First-principles data

* Al2O (space group Fmmm): HSE06+D3 volume 16.8 A^3/atom
* spinel MgCo2O4 (311) surface, no spin: r²SCAN (remark: may be polar) surface energy per unit area 2.30 J/m2
* sulvanite-type Cu3VTe4, temperature: 900, bands: hse06, carriers: electrons, doping: 19: r2SCAN's bands fitted to HSE06's (with spin-orbit coupling) HSE06+SOC band gap of the bands used 1.05 eV
* BaThO3 (space group Pnma, orthorhombic): r²SCAN D_calc 7.58 g/cm³, formation energy with respect to competing phases 10 meV per atom, atomization energy per atom 6.93 eV/atom [measured: BaThO3 (perovskite type): density 7.68 g/cm³ (X-ray cell volume)]